First-principles data

At the PW6B95-D3(BJ)//ωB97X-D3(BJ) level, the gas-phase silylation SiH2Cl2 + SiH2Cl2 → SiH2ClSiHCl2 + HCl (remark: not checked against measurements) shows a Δ_rH(298 K) of 96.6 kJ/mol. At the PBEsol on r2SCAN+rVV10 geometries level, a freestanding HfO₂ membrane with (010) faces and 4 cation layers, derived from the polar oIII polymorph (Pca2_1) (P ∥ c, 2 H₂O(ads) per face, 26 Å² cell) (remark: the same calculation in r2SCAN+rVV10 missed its lab check) shows a specific surface energy (mean of both faces, relative to the crystal and free H2O at 0 K) of -0.20 J m-2 and a reaction energy per H₂O taken up by the bare film (negative if exothermic) of -1.726 eV. At the B2GP-PLYP-D3(BJ)//ωB97X-D3(BJ) level, the gas-phase ion-pair formation e⁻ + SiF4(NHMe2) → SiF4⁻ + HNMe2⁺ + e⁻ (remark: not checked against measurements) shows a reaction threshold energy from thermochemistry at 0 K of 9.10 eV. According to r²SCAN, an O atom (bonded to 3 In and 1 Zn; 3.45 Å from the defect) at an O vacancy holding two H (charge +2; as one H on metal and a hydroxyl; the missing O was bonded to 2 Ga and 1 Zn; nearest metals Ga at 1.8 Å, Ga at 1.9 Å, Zn at 2.5 Å, Zn at 3.9 Å and Ga at 3.9 Å) in amorphous InGaZnO4 (remark: such values missed their lab check; a learned potential made the glass) has a ¹⁷O quadrupolar coupling constant C_Q of -2.52 MHz and an asymmetry η_Q of the quadrupole coupling tensor of 0.63. At the ωB97M-V/SMD//B3LYP-D4 level, the aqueous reaction between the F⁻ anion and Si(OH)₃-CH₂SiH₃ (a cluster analogue of SiC or SiCO) that breaks the Si–C linkage (with 2 extra explicit water molecules and 1 M etchant, via an associative route) (remark: this method missed its lab check) shows a ΔG‡ at 25 °C (maximum rise in G from the reactants or any prior minimum) of 117.2 kJ/mol, a log10(k_Eyring/s⁻¹) per bond at 25 °C with 1 mol/L etchant of -7.7 and a per-bond log_10(k_TST/L mol⁻¹ s⁻¹) at 25 °C in the dilute limit of -7.7. According to HSE06, Cl interstitial in amorphous In-Zn-O (In:Zn = 1:1) (at a site where it relaxes in charge state -1 to a chloride ion with one Cl–In bond of 2.41 Å and two Cl–Zn bonds of 2.61 and 2.80 Å, Fermi level at the CBM, relative to ½Cl₂) (remark: a learned potential made the glass; not checked against measurements; one site in one model) has an energy required to form the defect in charge state -1 of -0.85 eV. According to GGA-PBEsol, an α-In2Se3-type monolayer of In2Se3 (relaxed from a polar start, fourfold metal below and sixfold above) (remark: not checked against measurements; another form is lower than the polar one) has a VBM relative to the vacuum level above of -6.333 eV and a conduction band minimum relative to the top vacuum level of -5.537 eV. At the RPBE//rev-vdW-DF2 level, the reaction RuCp2* + O* → Ru(cyclo[CCHCHCHCH])(Cp)* + OH* on Ru(0001) precovered with 10.1 O per nm² (A = 1.59 nm²) (remark: the clean surface was searched harder than the layer; it binds differently on the clean surface; the clean surface's cell may differ in width) shows a ΔΔE_TS (covered − clean, each vs. gas phase) of 1.85 eV. According to r²SCAN, a Zn atom (bonded to 4 O; 3.30 Å from the defect) at an O vacancy holding two H (charge 0; as two H on metals; the missing O was bonded to 1 Ga and 3 Zn; nearest metals Zn at 2.0 Å, Zn at 2.1 Å, Ga at 2.6 Å, Zn at 2.8 Å and Zn at 3.3 Å) in In-Ga-Zn oxide (amorphous, 1:3:6 metal atomic ratio) (remark: such values missed their lab check; a learned potential made the glass) has an electric quadrupole interaction constant C_Q(⁶⁷Zn) of 27.2 MHz and an asymmetry η_Q of the quadrupole coupling tensor of 0.30. At the PBEsol on r2SCAN geometries level, Co in solid solution in titanium in P6₃/mmc (remark: the same calculation in r2SCAN missed its lab check; this route is in doubt) shows an equilibrium activation energy for diffusion by the interstitial mechanism, relative to its most stable site of 0.77 eV. At the optB88-vdW//r2SCAN+rVV10 level, tricarbonyl(cycloheptatriene)molybdenum adsorbed on a full inhibitor layer of pyridine (bound by pyridine → C5H4N* + ½ H2; 4.6 per nm²), less one molecule per cell, on clean Mo(110) surface (supercell area of 1.54 nm²) (remark: not checked against measurements) shows an adsorption energy for molecular (undissociated) adsorption, negative if favourable of -0.92 eV. According to ωB97M-V//r2SCAN+rVV10, the reaction Al* + 3 F* + 3 SiBr4(g) → Al vacancy + AlBr3(g) + 3 SiFBr3(g) at a top Al atom (originally bonded to 2 O and 2 F) on am-Al₂O₃ with 7.2 F per nm² of surface (cell area 1.11 nm²) (remark: r2SCAN+rVV10 missed its lab check on which materials etch; one patch of a glass that a learned potential made; the surface is metastable, as it has a lower form) has an overall reaction energy per removed atom of 2.21 eV. At the r2SCAN+rVV10 level, a superlattice of alternating rutile TiO₂ and SiO₂ layers in the (100) orientation (7/1 cation-layer period, stress-free, P2/m symmetry, axes of the parent rutile cell) (remark: not checked against measurements) shows a cell parameter a of 4.558 Å, a b-axis lattice constant of 4.521 Å, a unit-cell dimension c of 2.916 Å, a V/f.u. of 30.04 Å^3 and a greatest deviation of any interaxial angle from 90° of 0.4 deg. At the r2SCAN+rVV10 level, a neutral As atom on Si's site in H-covered 4H-SiC(0001) (0.98 nm² cell) shows a change in the cell's outward dipole (with As in the top atomic layer, without that site's H, from the slab with As in the fifth atomic layer) of -0.06 e Å. According to PBEsol on rescaled r2SCAN geometries (VASP), Si substituting for Al at an intrinsic stacking fault (ISF) on (111) in aluminum in Fm3̄m (relative to the bulk site) (remark: not checked against measurements) has a site energy ΔE in a hexagonal (ABA) stacking environment, 1.2 Å from the central plane of the planar defect of -0.036 eV and a site energy ΔE in a cubic (ABC) stacking environment, 3.5 Å from the central plane of the planar defect of -0.003 eV. At the binary-encounter-Bethe (BEB) theory on Hartree-Fock orbitals with an ωB97M-V threshold level, gaseous PtHMe3 (name: hydridotrimethylplatinum) (remark: not checked against measurements; Hartree-Fock's electronic state may differ from DFT's) shows a peak total electron-impact ionisation cross-section of 15.4 Å² and an electron energy at the peak of the ionisation cross section of 74 eV. At the rev-vdW-DF2 level, the reaction NH2NH* → NHNH* + H* on W(110) (remark: this method missed its lab check) shows a forward activation barrier from the adsorbed reactant of 1.02 eV. At the r2SCAN+rVV10 level, a C atom (bonded to 3 H and C; one of 2 alike) of intact adsorbed iPrOH on hydroxylated monoclinic ZrO2(-111), with 4.5 bridging OH per nm² (coverage 0.75 per nm²) (remark: a bond of the surface opens) shows a C–H bond length of 1.09 Å, a r(C-C) of 1.52 Å and a vertical position with respect to the top non-H surface atom prior to adsorption of 2.1 Å. According to scalar-relativistic r2SCAN, an isolated neutral Ar–Sn atom pair (lowest-energy spin-unrestricted solution found) has an expectation value of S² at a separation of 0.25 Å of 0.00, an expectation value of S² at a separation of 0.3 Å of 0.00, an expectation value of S² at a separation of 0.35 Å of 0.00, an expectation value of S² at a separation of 0.4 Å of 0.00, an expectation value of S² at a separation of 0.45 Å of 2.01 and an expectation value of S² at a separation of 0.5 Å of 6.01. According to PBEsol (partly with r2SCAN force constants) + T-matrix and Boltzmann transport, the Ga_Ge defect in tetragonal germanium dioxide (charge state -1, free-carrier scattering neglected, directionally averaged) (remark: the same calculation in r2SCAN missed its lab check on dopants that give free carriers; the defect's scattering is probably a little low) has a κ_ph (T = 300 K, n_def = 1 × 10¹⁷ cm⁻³) of 44.9 W m⁻¹ K⁻¹, a 300 K lattice thermal conductivity at a defect density of 1E18 cm-3 of 44.9 W m⁻¹ K⁻¹, a κ_L at 300 K with 1 × 10¹⁹ defects/cm³ of 44.8 W m⁻¹ K⁻¹, a κ_L at 300 K with 1 × 10²⁰ defects/cm³ of 43.3 W m⁻¹ K⁻¹ and a κ_ph (T = 300 K, n_def = 1 × 10²¹ cm⁻³) of 34.7 W m⁻¹ K⁻¹. At the ωB97M-V/SMD//B3LYP-D4 level, the aqueous reaction of water with the MoO₃ model cluster MoO₂(OH)-OMoO₂OH that breaks the Mo–O bond (hydrolytic cleavage in neat water with 3 additional explicit waters) (remark: this method missed its lab check; the change with temperature is unreliable; rough, as its top isn't a saddle; the metal has fewer neighbors than in many solids, so may react far more easily than its film; the metal may hold too few waters; ωB97M-V's barriers on metals are below measured ones; forms with a further bridge, which can be much lower, were left out) shows a ΔG‡ at 80 °C (maximum rise in G from the reactants or any prior minimum) of 36.8 kJ/mol, a common logarithm of the transition-state theory (TST) rate per bond per second in pure water at 80 °C of 7.4, a ΔG‡ at 160 °C (maximum rise in G from the reactants or any prior minimum) of 53.7 kJ/mol and a common logarithm of the transition-state theory (TST) rate per bond per second in pure water at 160 °C of 6.5. According to PBE0-D3(BJ)/SMD//B3LYP-D4 with 12 explicit outer waters, the aqueous equilibrium [Pd(H2O)4]²⁺ + CH2N5⁻ ⇌ [Pd(CH3N5)(OH)(H2O)2]⁺ + H2O (ligand, in any protonation state: 5-aminotetrazolate) (remark: the same calculation in ωB97M-V/SMD missed its lab check; the method's mean absolute error on like measurements is 2.2 log units; a structure keeps a stray imaginary mode) has a log₁₀ K_bind (25 °C) of 9.7. According to r²SCAN, the Lu-Pt compound Lu₃Pt₄ in R3̄ (structure optimized with r2SCAN) has a G/A (ballistic) across (0001) of 0.322 ×10¹⁵ S/m², a G/A (ballistic) across (101̄0) of 0.295 ×10¹⁵ S/m², a G/A (ballistic) across (112̄0) of 0.296 ×10¹⁵ S/m² and a G/A (ballistic) across (101̄1) of 0.319 ×10¹⁵ S/m². According to ωB97X-D3(BJ), gaseous Ir(SiH3)(CO)4⁺ (doublet, cation of: tetracarbonyl(silyl)iridium) has a zero-point energy of 1.627 eV.